Simulation summary

Q: What does MACE-MPA-0 (machine-learned potential) give for MoW (#67) (+2% equibiaxial strain in (010), other strain components zero)?
A: The lowest zone-centre optic mode frequency (negative when imaginary) is 86.13 1/cm.

Q: What does PBEsol give for Pt2SSe (P-6m2) (on the lattice of Ni2SSe)?
A: The lowest zone-centre optic mode frequency (negative when imaginary) is 81.89 1/cm.

Q: What does PBEsol give for NiO (#136)?
A: The lowest zone-centre optic mode frequency (negative when imaginary) is 55.06 1/cm.

Task: estimate the PBEsol result for cubic Laves phase Pd2Ca.
Answer: lowest zone-centre optic mode frequency (negative when imaginary) 72.54 1/cm

Q: What does PET-OMAD-S (machine-learned potential) give for AlGa2SbAs2 (#156)?
A: The lowest zone-centre optic mode frequency (negative when imaginary) is 50.29 1/cm.

Task: estimate the PBE result for HgZnSe2 (P3m1).
Answer: lowest zone-centre optic mode frequency (negative when imaginary) 32.08 1/cm

Task: estimate the PBE result for SnSi2C3 (#156) ((0001)-plane biaxial strain: -2%).
Answer: lowest zone-centre optic mode frequency (negative when imaginary) 119.6 1/cm

Q: What does PET-MAD-S 1.6 (machine-learned potential) give for Ca4InBi (P4mm)?
A: The lowest zone-centre optic mode frequency (negative when imaginary) is 59.94 1/cm.

Q: What does Stillinger-Weber (force field) give for an ultrathin sheet of WSSe (+1.2% in-plane biaxial strain)?
A: The lowest zone-centre optic mode frequency (negative when imaginary) is 201.0 1/cm.

Task: estimate the PBE result for Eu2STe (#123).
Answer: lowest zone-centre optic mode frequency (negative when imaginary) 44.62 1/cm

Task: estimate the PBE result for PtCs2Cl4 (#123).
Answer: lowest zone-centre optic mode frequency (negative when imaginary) 48.10 1/cm

Task: estimate the PBE result for HgNa2O2 (#139) (+1.2% shear deformation between [100] and [001]).
Answer: lowest zone-centre optic mode frequency (negative when imaginary) 106.2 1/cm

Task: estimate the PET-OMat-S (machine-learned potential) result for VCo2Si6 (#164).
Answer: lowest zone-centre optic mode frequency (negative when imaginary) 120.8 1/cm

Q: What does LDA give for ZnSnN2 (R3m)?
A: The lowest zone-centre optic mode frequency (negative when imaginary) is 93.05 1/cm.

Task: estimate the r²SCAN result for La2O2Te (#139) (constrained to the Gd2O2Te lattice).
Answer: lowest zone-centre optic mode frequency (negative when imaginary) 112.3 1/cm

Q: What does PET-OMAD-S (machine-learned potential) give for Ta2Nb4C3 (#12)?
A: The lowest zone-centre optic mode frequency (negative when imaginary) is 118.5 1/cm.

Q: What does rigid-ion Morse (force field) give for AlZnScO4 (#160) ((0001)-plane biaxial strain: +1%)?
A: The lowest zone-centre optic mode frequency (negative when imaginary) is 132.6 1/cm.

Task: estimate the PBE result for a sheet of HfZrSe4.
Answer: lowest zone-centre optic mode frequency (negative when imaginary) 57.00 1/cm

Task: estimate the MACE-MPA-0 (machine-learned potential) result for TiZrSn2O4S2 (#107).
Answer: lowest zone-centre optic mode frequency (negative when imaginary) 10.31 1/cm

Q: What does PET-OMAD-S+D3(BJ) (machine-learned potential) give for sellaite (MgF2)?
A: The lowest zone-centre optic mode frequency (negative when imaginary) is -47.49 1/cm.

Q: What does PET-OMAD-S (machine-learned potential) give for an ultrathin sheet of PtSnSe4?
A: The lowest zone-centre optic mode frequency (negative when imaginary) is 73.13 1/cm.

Task: estimate the Tersoff (force field) result for SiO2 (P6222) (+1.5% biaxial strain in the (0001) plane).
Answer: lowest zone-centre optic mode frequency (negative when imaginary) -110.9 1/cm

Q: What does SevenNet-0 (machine-learned potential) give for Mg3CdO4 (P2/m)?
A: The lowest zone-centre optic mode frequency (negative when imaginary) is 104.2 1/cm.

Task: estimate the PBEsol result for GaN ((0001)-plane biaxial strain: -1%).
Answer: lowest zone-centre optic mode frequency (negative when imaginary) 135.4 1/cm, mean electronic dielectric constant ε∞ 5.778 and long-wavelength refractive index n∞ averaged over polarisation directions 2.404
Experimentally, unstrained GaN (P63mc) has a refractive index of 2.6 (near the band-gap wavelength). Experimentally, unstrained GaN (wurtzite, P63mc) has an electronic permittivity of 5.35 (high-frequency).

Q: What does BLYP give for Al2NP (#160)?
A: The lowest zone-centre optic mode frequency (negative when imaginary) is 159.2 1/cm.

Q: What does PBEsol give for PbLi3 (#225)?
A: The lowest zone-centre optic mode frequency (negative when imaginary) is 200.6 1/cm.

Task: estimate the MACE-MPA-0 (machine-learned potential) result for Zn2LiNa3S4 (#44).
Answer: lowest zone-centre optic mode frequency (negative when imaginary) 29.53 1/cm

Task: estimate the r²SCAN result for antifluorite Li2Te (Fm-3m) (at 2 GPa).
Answer: lowest zone-centre optic mode frequency (negative when imaginary) 282.4 1/cm, mean electronic dielectric constant ε∞ 4.651, long-wavelength refractive index n∞ averaged over polarisation directions 2.156 and Δn (ne − no) 0.000

Q: What does SevenNet-l3i5+D3(BJ) (machine-learned potential) give for AlIn3O6 (#146)?
A: The lowest zone-centre optic mode frequency (negative when imaginary) is 132.4 1/cm.

Task: estimate the PBEsol result for SnPdCu (#139).
Answer: lowest zone-centre optic mode frequency (negative when imaginary) 82.19 1/cm

Task: estimate the PBE result for GaPSe4 (#82) ((001)-plane biaxial strain: -3.6%).
Answer: lowest zone-centre optic mode frequency (negative when imaginary) 50.94 1/cm, mean electronic dielectric constant ε∞ 7.464 and long-wavelength refractive index n∞ averaged over polarisation directions 2.732

Q: What does PBEsol give for FeS2 (#58) (constrained to the FeSe2 lattice)?
A: The lowest zone-centre optic mode frequency (negative when imaginary) is 160.3 1/cm.